Calculated properties

r²SCAN+SOC run on hexagonal YAgAl [P-62m, hexagonal], (10-10) slab, 18.6 Å film (remark: doubtful: it includes the strain energy of another functional's geometry) finished: surface energy = 1.4 J/m2